First-principles data

We ran DFT (LDA) on Hf2ZrS6 (#162) (remark: doubtful: it includes the strain energy of another functional's geometry) and found that its E_mix (ref. HfS2 and ZrS2, both P-3m1) is 0.359 meV per atom.